First-principles data

BiSb (bismuth antimonide) [P2_1/m], 4 + 4 superlattice by DFT-PBE → mean distance from Bi to its 3 nearest neighbours 3.074 Å, mean distance from Sb to its 3 nearest neighbours 2.982 Å